Crystal  Symmetry  Case  Method  Result  lab value
GaI  Cmcm  -  rev-vdW-DF2  formation energy from the elements -0.40 eV atom⁻¹  -
CeNa2F6  P321, trigonal  -  DFT (r2SCAN)  bulk modulus 58 GPa  -
Pb5Mg  P-3m1, trigonal  no spin  DFT (r2SCAN)  formation energy from the elements 0.04 eV atom⁻¹  -
SnTi2O6  P4_2/mnm, tetragonal  -  DFT (r2SCAN)  formation energy from the elements -2.80 eV atom⁻¹  -
LiBF4  Cmcm, orthorhombic  -  DFT (r2SCAN)  ρ_calc 2.59 g/cm³; energy relative to competing phases -80 meV per atom; atomisation energy per atom 5.06 eV atom⁻¹  LiBF4 (orthorhombic): density = 1.967 g/cm³
SnCrF6  I4/mmm, tetragonal  -  r2SCAN+U  ρ_calc 3.53 g/cm³; energy relative to competing phases 121 meV per atom  -
NiCo3  Pmmn, orthorhombic  -  DFT (r2SCAN)  magnetic moment per atom 1.50 μB/atom  -
RhCuRb2Cl6  Fm-3m, cubic  -  HSEsol  mean atomic volume 22.6 Å^3/atom  -